With transition-state theory on rev-vdW-DF2//r2SCAN+rVV10 (no better than guessing on published processes), we obtain for the initial uptake of MoCl5 after the inhibitor aniline (100 Pa; a layer with a one-molecule gap in each cell wherever it stays) on bare Mo(110) versus amorphous Si3N4 with 4.3 F and 4.3 NH per nm² (precursor at 10 Pa) (remark: this method missed its lab check on sticking probabilities; first steps on ideal surfaces, not a film's selectivity; one patch of a glass that a learned potential made; the limits are for a further step that takes 1 s or no time; the slab has a lower form; this approach missed its lab check on selectivity; uptake on Mo(110) may be too high) a lower limit of log10 of the uptake rate on Mo(110) over that on fluorinated Si3N4 (250 °C) of 1.5, a lower limit of log10 of the uptake rate on Mo(110) over that on fluorinated Si3N4 (400 °C) of 2.2, a lower limit of log10 of the uptake rate on Mo(110) over that on fluorinated Si3N4 (550 °C) of 2.5, a upper limit of log10 of the uptake rate on Mo(110) over that on fluorinated Si3N4 (250 °C) of 4.8, a upper limit of log10 of the uptake rate on Mo(110) over that on fluorinated Si3N4 (400 °C) of 4.7 and a upper limit of log10 of the uptake rate on Mo(110) over that on fluorinated Si3N4 (550 °C) of 4.6.